Within DD-PBE0 on HSE06 geometries, Sc on Hf's site next to interstitial H in HfZrO4 [Pc] (polar orthorhombic phase, Hf and Zr in alternate (001) planes, charge +1, spin 1/2, about C1 symmetry, nucleus: Sc with 7 O at 2.05 to 2.32 Å and 1 H at 2.28 Å, part of the defect, 2.15 Å from the atom with the most spin) (remark: transition-metal guests' couplings missed their lab check) is found to have a ⁴⁵Sc isotropic hfc constant of -14.6 MHz and a ⁴⁵Sc dipolar hyperfine coupling constant T (A_∥ = a_iso + 2T) of -0.32 MHz.